hexagonal Hf3Sn (space group P63/mmc) was studied in hybrid DFT (HSE06) (remark: doubtful: the cell is unstable against strain in DFT), where its elastic stiffness constant C11 equals 123.1 GPa, its elastic stiffness constant C12 equals 170.4 GPa, its elastic stiffness constant C13 equals 67.15 GPa, its elastic stiffness constant C33 equals 222.5 GPa and its elastic stiffness constant C44 equals 46.60 GPa.

tetragonal BaAgAsS4 (space group I-4) was studied in SevenNet-0 (machine-learned potential), where its elastic stiffness constant C11 equals 43.05 GPa, its elastic stiffness constant C12 equals 22.53 GPa, its elastic stiffness constant C13 equals 18.49 GPa, its elastic stiffness constant C33 equals 17.73 GPa and its elastic stiffness constant C44 equals -8.71 GPa.

Within SevenNet-0+D3(BJ) (machine-learned potential), tetragonal LiHg2TlTe4 (space group I-42m) is found to have an elastic stiffness constant C11 of 30.20 GPa, an elastic stiffness constant C12 of 35.36 GPa, an elastic stiffness constant C13 of 33.51 GPa, an elastic stiffness constant C33 of 44.03 GPa and an elastic stiffness constant C44 of 6.52 GPa.

Within MACE-MPA-0 (machine-learned potential), Ga4Sb3As7 (space group R3) is found to have an elastic stiffness constant C11 of 67.09 GPa, an elastic stiffness constant C12 of 30.33 GPa, an elastic stiffness constant C13 of 30.69 GPa, an elastic stiffness constant C33 of 61.88 GPa and an elastic stiffness constant C44 of -2.14 GPa.

Within PET-MAD-S 1.6 (machine-learned potential), tetragonal Rb2I3BrF2 (space group I4mm) (fixed Cs2I3BrF2 cell) is found to have an elastic stiffness constant C11 of 8.29 GPa, an elastic stiffness constant C12 of 7.63 GPa, an elastic stiffness constant C13 of 2.83 GPa, an elastic stiffness constant C33 of 57.69 GPa and an elastic stiffness constant C44 of -2.54 GPa.

tetragonal Re4Fe2CoNi3 (space group P4mm) was studied in MACE-MPA-0 (machine-learned potential), where its elastic stiffness constant C11 equals 233.8 GPa, its elastic stiffness constant C12 equals 314.7 GPa, its elastic stiffness constant C13 equals 243.3 GPa, its elastic stiffness constant C33 equals 402.7 GPa and its elastic stiffness constant C44 equals 147.8 GPa.

TaCoNiPt (space group F-43m) was studied in PET-OMat-S (machine-learned potential) (remark: doubtful: the cell is unstable against strain in DFT), where its elastic stiffness constant C11 equals 182.7 GPa, its elastic stiffness constant C12 equals 253.5 GPa and its elastic stiffness constant C44 equals 119.4 GPa.

hexagonal UCuSb (space group P63/mmc) was studied in DFT-PBEsol (remark: doubtful: the cell is unstable against strain in DFT), where its elastic stiffness constant C11 equals 112.2 GPa, its elastic stiffness constant C12 equals 139.0 GPa, its elastic stiffness constant C13 equals 78.88 GPa, its elastic stiffness constant C33 equals 141.4 GPa and its elastic stiffness constant C44 equals 87.00 GPa.

NaAlS2 (space group R-3m) was studied in PBEsol+U (remark: doubtful: the cell is unstable against strain in DFT), where its elastic stiffness constant C11 equals 100.7 GPa, its elastic stiffness constant C12 equals 28.72 GPa, its elastic stiffness constant C13 equals 16.12 GPa, its elastic stiffness constant C33 equals 176.2 GPa and its elastic stiffness constant C44 equals -23.46 GPa.

Within DFT (r2SCAN), NaCl-type neptunium monophosphide (remark: doubtful) is found to have an elastic stiffness constant C11 of 214.8 GPa, an elastic stiffness constant C12 of 101.7 GPa and an elastic stiffness constant C44 of -17.81 GPa.

Within PET-MAD-S 1.6 (machine-learned potential), TaTi6 (space group I4/mmm) is found to have an elastic stiffness constant C11 of 82.67 GPa, an elastic stiffness constant C12 of 137.3 GPa, an elastic stiffness constant C13 of 83.28 GPa, an elastic stiffness constant C33 of 139.5 GPa and an elastic stiffness constant C44 of 36.05 GPa.

Within DFT (LDA), tetragonal Na2InH5 (space group P4/mmm) (remark: doubtful: the cell is unstable against strain in DFT) is found to have an elastic stiffness constant C11 of 40.11 GPa, an elastic stiffness constant C12 of -0.19 GPa, an elastic stiffness constant C13 of 10.78 GPa, an elastic stiffness constant C33 of 83.78 GPa and an elastic stiffness constant C44 of -13.23 GPa.